Calculated properties

rhombohedral Ce2NAs(11-20) slab (space group R-3m), 3.8 Å thin film; DFT (PBEsol) (remark: doubtful); density of states within about 0.2 eV of the Fermi energy 4.484 states/eV per atom
hexagonal barium manganese bismuth oxide Ba2Mn2Bi2O (space group P63/mmc), point defect Ga_Mn, doped with 25% gallium; DFT (PBEsol) (remark: not the ground state); cell parameter a 4.776 Å; unit-cell parameter c 19.61 Å; mean distance between the dopant and the closest atom 1.960 Å; ΔV/V (per-atom volumes) 0.441 %
orthorhombic barium thorium bromide BaThBr6 (space group Pmma), neutral point defect V_Br (7-fold site), supercell size: 32 atoms; rVV10; mean radial shift ⟨Δr⟩ of the defect's first neighbours (negative if inward) -0.013 Å; maximum displacement of a host atom from its unrelaxed position 0.461 Å
orthorhombic strontium calcium fluoride SrCa2F6 (space group Immm); DFT (PBE); V/N 14.9 Å^3/atom
Pt2GeSi (space group Pmn21); DFT (PBE); E_form -0.56 eV atom⁻¹
rhombohedral yttrium chloride YCl (space group R-3m), sheet, layer count 1; LDA (VWN); density of states within about 0.2 eV of the Fermi energy 1.736 states/eV per atom
trigonal Mg3Sb2, neutral point defect V_Mg (7-fold site), 45-atom supercell at -1.5% equibiaxial strain parallel to (0001), Mg-rich growth conditions; optB86b-vdW (remark: doubtful: it includes the strain energy of another functional's geometry); formation enthalpy 1.48 eV
hexagonal vanadium selenide VSe(11-20) slab (space group P63/mmc), 7.3 Å thin film; DFT (PBE) (remark: not the ground state); magnetic moment per atom 1.31 μB/atom
tetragonal Si3GeSn2 (space group I-4m2); MACE-MPA-0 (machine-learned potential); lowest optical phonon frequency at Γ (imaginary shown as negative) 72.69 1/cm
rhombohedral ordered AlSe0.5S0.5 (space group R3m), sheet, N = 2 layers; PBEsol+D3; cleavage energy 0.29 J m⁻²
monoclinic tantalum vanadium oxide TaVO5(010) slab (space group P21/m), 3.7 Å thin film; r2SCAN+rVV10; VBM depth below vacuum 7.20 eV
tetragonal ordered Hf0.25Ti0.75 (space group P4/mmm), point defect Ta_Hf, 1 out of 8; r2SCAN meta-GGA; substitutional energy 0.06 eV